Simulation summary

Au3Ag2Sn (space group C2/m), in the Au3In2Sn lattice / LAK (remark: doubtful) / D(E) averaged from about 0.2 eV below to about 0.2 eV above E_F: 0.254 states/eV per atom
Mg3Ag4In (space group R-3m), +1% biaxial strain in the (0001) plane, other dimensions held / r²SCAN / D(E) averaged from about 0.2 eV below to about 0.2 eV above E_F: 0.243 states/eV per atom / strain-induced change in total energy: 2.118 meV/atom / average in-plane normal stress (+ tensile, − compressive): 1.805 GPa